Calculated properties

C2H6 adsorbed on Co/Si-terminated CoSi2(110) / r2SCAN+rVV10//rev-vdW-DF2 (remark: the same calculation in rev-vdW-DF2 missed its lab check on binding energies) / adsorption free energy in the harmonic approximation at 200 °C and 10 Pa: 0.66 eV / adsorption free energy in the harmonic approximation at 300 °C and 10 Pa: 0.85 eV / adsorption free energy in the harmonic approximation at 400 °C and 10 Pa: 1.04 eV
CH3C(CH3)OH(ads) → CH3C(CH3)O(ads) + H(ads) on the W(110) surface / harmonic transition-state theory on optB88-vdW//rev-vdW-DF2 (remark: the same calculation in rev-vdW-DF2 missed its lab check on barriers) / base-10 logarithm of the forward reaction rate constant in s⁻¹ at 200 °C: 8.1 / base-10 logarithm of the forward reaction rate constant in s⁻¹ at 300 °C: 9.0 / base-10 logarithm of the forward reaction rate constant in s⁻¹ at 400 °C: 9.6 / common logarithm of the rate constant of the back reaction in s⁻¹ per site, at 300 °C and unit coverages: -3.7